DFT results

Ca2MnOsO6 (P2_1/m, #11); DFT-r2SCAN; largest local moment: 3.16 μ_B; absolute value of the spin polarization at EF: 0.0 %
CsSrSF (P4/nmm, #129); DFT-r2SCAN; magnetization M: 0.00 μB per atom
TaOs3C (Pm-3m, #221); DFT-r2SCAN; formation energy: 0.18 eV per atom
Ti2Fe3Sb2 (R3m), no spin; r2SCAN+rVV10; K0: 188 GPa